At the transition-state theory on r²SCAN+rVV10 (no better than guessing on published processes) level, the initial uptake of MoO2Cl2 after the inhibitor acetylacetone (enol) (100 Pa; a full layer wherever it stays) on TiN(111) having a complete layer of O at the next N positions with H on one O in three, as against amorphous HfO2 with 6.7 OH/nm² (p_precursor = 10 Pa) (remark: this method missed its lab check on sticking probabilities; first steps on ideal surfaces, not a film's selectivity; one patch of a glass that a learned potential made; the limits are for a further step that takes 1 s or no time; this approach missed its lab check on selectivity; uptake on HfO2 is rough; uptake on oxidised TiN is rough) shows a lower end of the estimated range of log10 of the oxidised TiN versus HfO2 uptake-rate ratio at 250 °C of 5.5, a lower end of the estimated range of log10 of the oxidised TiN versus HfO2 uptake-rate ratio at 400 °C of 4.4, an upper limit of lg(R_TiN,ox/R_HfO2) at T = 250 °C of 7.0 and an upper limit of lg(R_TiN,ox/R_HfO2) at T = 400 °C of 6.5.